First-principles data

| Formula | Case | Functional | Remark | Result |
|---|---|---|---|---|
| Al at the Σ9 (221)[1-10] symmetric tilt grain boundary in bcc Mo | most stable site, one solute atom per 0.89 nm² | r2SCAN | - | shortest Al-Mo distance from the solute 2.45 Å; Bader charge of the Al solute 1.23 e; Voronoi volume of the Al solute 14.7 Å³ |
| Al at the coincidence interface of Mo(001) with TiN(001) | most stable site, one solute atom per 0.79 nm², matched at 8:9 surface cells, rotated by 45°, TiN strained by -0.7% and -0.7% | r2SCAN | an idealized interface, with no sites tried inside the TiN | shortest Al-Mo distance from the solute 2.62 Å; shortest Al-Ti distance from the solute 2.68 Å; shortest Al-N distance from the solute 3.52 Å; Bader charge of the Al solute 0.71 e; Voronoi volume of the Al solute 15.1 Å³ |